Simulation summary

compound & system & method & lowest optical phonon at the zone centre (negative if imaginary) [cm⁻¹] \\
\hline
L12 Ni$_{3}$Al & +2% uniaxial strain parallel to [001] & vdW-DF2 & 166.1 \\